First-principles data

Q: What does HSE06-D3(BJ)//r2SCAN+rVV10 give for the reaction MoOF5* + H2 → MoHOF4* + HF on amorphous TiO2 with 4.1 OH per nm², carrying the product of O-H* + MoF6 → O-MoF5* + HF (with that O pulled off the surface in the product's settled form) (1.46 nm² supercell) (remark: not checked against measurements; one patch of a glass that a learned potential made; the adsorbed and transition states count from slightly different forms of the surface; the precursor's own reaction is doubtful; the reference surface relaxed to a lower form; the surface rearranged as it relaxed)?
A: The activation energy from the adsorbed state is 1.53 eV.

Task: estimate the rev-vdW-DF2//r2SCAN+rVV10 result for the reaction P(SiH3)3(g) → P(SiH3)2* + SiH3* (dissociative adsorption; the two halves go to the two atoms of one dimer) at whichever two nearby dimer atoms give the lowest path (bare Si and bare Si) on unpassivated, adsorbate-free Si(001) surface, 2×1 (2.36 nm² surface cell) (remark: r2SCAN+rVV10 missed its lab check on barriers; a lower path may exist).
Answer: activation barrier relative to the adsorbed state 0.41 eV, apparent activation energy (TS relative to the separated reactants) -1.22 eV and barrier for the reverse reaction 1.25 eV

Task: estimate the ωB97M-V//r2SCAN+rVV10 result for the reaction O-H* + AlCl3 → O-AlCl2* + HCl on amorphous SiO2 with 4.1 OH per nm² (1.45 nm² cell) (remark: r2SCAN+rVV10 missed its lab check on barriers; one patch of a glass that a learned potential made; the adsorbed and transition states count from slightly different forms of the surface; the slab has a lower form).
Answer: activation energy from the adsorbed state 0.75 eV

Task: estimate the HSE06-D3(BJ)//r2SCAN+rVV10 result for the reaction SiH3* → SiH2* + H* (decomposition of an adsorbed fragment; the group's H moves to a surface Si atom that is three or more bonds from its site, and its Si atom bonds to a surface Si atom that is two bonds from its site) at the two atoms of one dimer (Si-SiH3 and Si-H) on Si(001)-(2×1), otherwise clean, 1 subsurface C atom under the site (2.36 nm² surface cell) (remark: r2SCAN+rVV10 missed its lab check on barriers; a state with two lone dangling bonds may have a lower, spin-polarized form; the path was followed in a higher electronic state).
Answer: reaction barrier 1.02 eV and barrier for the reverse reaction 2.22 eV

Q: What does rev-vdW-DF2//r2SCAN+rVV10 give for the reaction [C5H7O2]* + Mo(MeCp)(CO)2(NO) → [C5H7O2]Mo(MeCp)(CO)(NO)* + CO (Mo(MeCp)(CO)2(NO) = dicarbonyl(methylcyclopentadienyl)(nitrosyl)molybdenum) at a full inhibitor layer of acetylacetone (enol) (bound by Hacac → C5H7O2* + ½ H2; 3.4 per nm²) on bare TiN(100) (1.78 nm² cell) (remark: not checked against measurements; from a constrained structure, not a true saddle; its electronic state is in doubt)?
A: The activation energy from the adsorbed state is 4.13 eV.

Task: estimate the HSE06-D3(BJ)//r2SCAN+rVV10 result for the reaction O-H* + AlMe3 → O-AlMe2* + CH4 (AlMe3 = trimethylaluminium) on a-HfO2 with a surface OH coverage of 6.7 per nm² (1.19 nm² supercell) (remark: r2SCAN+rVV10 missed its lab check on barriers; one patch of a glass that a learned potential made).
Answer: activation energy from the adsorbed state 0.49 eV and apparent barrier (transition state vs. separated reactants) -1.35 eV

Q: What does optB88-vdW//r2SCAN+rVV10 give for the reaction [C4H8O]* + Mo(PhEt)2 → [C4H8O]Mo(PhEt)* + PhEt (Mo(PhEt)2 = bis(ethylbenzene)molybdenum) at a full inhibitor layer of butanal (bound by butanal → C4H8O*; 0.9 per nm²) on amorphous Si3N4 with 4.3 NH2 and 4.3 NH per nm² (1.16 nm² cell) (remark: not checked against measurements; crowded by its periodic images; from a constrained structure, not a true saddle; its edge-sharing tetrahedra may be unusually reactive; one patch of a glass that a learned potential made; the slab has a lower form)?
A: The activation energy from the adsorbed state is 2.06 eV.

Task: estimate the r2SCAN+rVV10 result for the reaction PH3(g) → PH2* + H* (dissociative adsorption) at two bonded surface atoms (bare Ge and bare Ge) on otherwise H-covered Ge(110) (1.36 nm² cell) (remark: this method missed its lab check on barriers).
Answer: activation barrier relative to the adsorbed state 0.81 eV, apparent activation energy (TS relative to the separated reactants) -0.06 eV and barrier for the reverse reaction 1.59 eV

Task: estimate the HSE06-D3(BJ)//r2SCAN+rVV10 result for the reaction B(C2H5)3(g) → B(C2H5)2* + C2H5* (dissociative adsorption; B(C2H5)2 goes to the N atom and C2H5 to the Ga atom) at two top atoms that surface each other across a trough (bare Ga and bare N) on clean GaN(10-10) (1.32 nm² cell) (remark: r2SCAN+rVV10 missed its lab check on barriers).
Answer: activation barrier relative to the adsorbed state 0.55 eV, apparent activation energy (TS relative to the separated reactants) -1.24 eV, barrier for the reverse reaction 0.81 eV and overall barrier height, largest energy difference between any state and a later, higher one 0.55 eV

Q: What does HSE06-D3(BJ)//r2SCAN+rVV10 give for the reaction SiH2Cl2(g) → SiHCl2* + H* (dissociative adsorption; SiHCl2 goes to the Ge atom and H to the Si atom) at the two atoms of one dimer (bare Si and bare Ge) on bare Si0.75Ge0.25(001)-2×1 surface, epitaxially strained to silicon (−1.0%) (2.36 nm² surface cell) (remark: r2SCAN+rVV10 missed its lab check on barriers; one random arrangement of the alloy)?
A: The activation barrier relative to the adsorbed state is 0.49 eV, the apparent activation energy (TS relative to the separated reactants) is -0.15 eV, the barrier for the reverse reaction is 2.10 eV and the overall barrier height, largest energy difference between any state and a later, higher one is 0.49 eV.

Task: estimate the optB88-vdW//r2SCAN+rVV10 result for the reaction [C2H3O2]* + MoF6 → F* + [C2H3O2]MoF5* at a full inhibitor layer of acetic acid (bound by AcOH → C2H3O2* + ½ H2; 7.4 per nm²) on bare (110) face of tungsten (1.48 nm² supercell) (remark: not checked against measurements; the adsorbed precursor is ionized, so this holds only at about one per cell).
Answer: activation energy from the adsorbed state 3.42 eV

Q: What does r2SCAN+rVV10 give for the reaction Ru(EtCp)2 → Ru(EtCp)* + EtCp* (Ru(EtCp)2 = bis(ethylcyclopentadienyl)ruthenium) on Cu2O(100) with 5.6 bridging OH per nm² (a model of copper's native oxide) (1.43 nm² cell) (remark: this method missed its lab check on barriers; the saddle may be that of another motion)?
A: The activation energy from the adsorbed state is 3.21 eV and the apparent barrier (transition state vs. separated reactants) is 2.10 eV.

Q: What does RPBE//r2SCAN+rVV10 give for the reaction BH3(g) → BH2* + H* (dissociative adsorption) at two bonded surface atoms (bare Ge and bare Ge) on Si(110) surface with its remaining dangling bonds terminated by H (1.25 nm² surface cell) (remark: r2SCAN+rVV10 missed its lab check on barriers)?
A: The activation barrier relative to the adsorbed state is 0.15 eV, the apparent activation energy (TS relative to the separated reactants) is -0.54 eV and the barrier for the reverse reaction is 0.33 eV.

Task: estimate the r2SCAN+rVV10 result for the etch step *RuCl2 + *Cl → RuCl3(g) (the Ru is an adatom, and takes Cl from the terrace) on Ru(0001) bearing 1.0 terrace Cl per nm² (1.01 nm² surface cell) (remark: not checked against measurements; the products lie above the transition state; the saddle covers only part of the step; the saddle may be that of another motion).
Answer: activation energy Ea 0.71 eV

Task: estimate the optB88-vdW//r2SCAN+rVV10 result for the reaction AcOH → OAc* + H* (by O-H scission; AcOH = acetic acid) on a-Al2O3 with a surface OH coverage of 7.2 per nm² (1.11 nm² supercell) (remark: r2SCAN+rVV10 missed its lab check on barriers; includes a surface proton's move; one patch of a glass that a learned potential made; the slab has a lower form).
Answer: activation energy from the adsorbed state 0.32 eV

Task: estimate the rev-vdW-DF2//r2SCAN+rVV10 result for the reaction Zn(CH3)2(g) → ZnCH3* + CH3* (dissociative adsorption; ZnCH3 goes to the P atom and CH3 to the In atom) at two bonded surface atoms (bare In and bare P) on InP(110) surface without adsorbates (1.47 nm² surface cell) (remark: r2SCAN+rVV10 missed its lab check on barriers).
Answer: activation barrier relative to the adsorbed state 0.33 eV, apparent activation energy (TS relative to the separated reactants) -0.29 eV, barrier for the reverse reaction 0.79 eV and overall barrier height, largest energy difference between any state and a later, higher one 0.33 eV

Q: What does r2SCAN+rVV10 give for the reaction RuCpEt(CO)2 → C9H9O2Ru* + H* (by C-H scission; RuCpEt(CO)2 = dicarbonyl(cyclopentadienyl)(ethyl)ruthenium) on bare (111) face of platinum (1.07 nm² supercell) (remark: this method missed its lab check on barriers; its electronic state is in doubt)?
A: The activation energy from the adsorbed state is 0.62 eV and the apparent barrier (transition state vs. separated reactants) is -2.08 eV.